| formula | symmetry | system | theory | electronic density of states near the Fermi level (within about 0.2 eV) [states/eV per atom] |
|---|---|---|---|---|
| Ti4InBiN2(11-20) | P-6m2 | 4.8-Å-thick slab | HSE06 | 0.400 |
| Ta5Mo | P4/mmm | - | HISS | 0.887 |